Calculated properties

We ran r²SCAN on interstitial B at the Σ5 (310)[001] symmetric tilt grain boundary in bcc Mo (one B atom per 0.31 nm² of boundary, pulled along its normal at 0 K with the lateral lattice held, 52-site bicrystal 5.2 Å across at its narrowest with boundaries 13 Å apart, strain counted from the clean bicrystal's length) and found that its distance between the Mo-Mo neighbours that the load stretches most (at 0% strain) is 2.80 Å and its radius of the largest empty sphere between nuclei at 0% strain is 2.3 angstrom.